- wurtzite InAs (space group P63mc): GFN1-xTB (tight binding) elastic constant C44 11.50 GPa, Poisson's ratio (Hill average) 0.374, Vickers hardness (empirical estimate) 2.198 GPa, longitudinal speed of sound in a polycrystal 3.592 km/s, transverse speed of sound in a polycrystal 1.611 km/s, elastic Debye temperature 178.0 K [observed: InAs (F-43m): Poisson's ratio = 0.28 (polycrystal), longitudinal speed of sound = 4.28 km/s, transverse speed of sound = 2.35 km/s, Debye temperature = 262 K; InAs (sphalerite, F-43m): Vickers hardness = 3.3 GPa]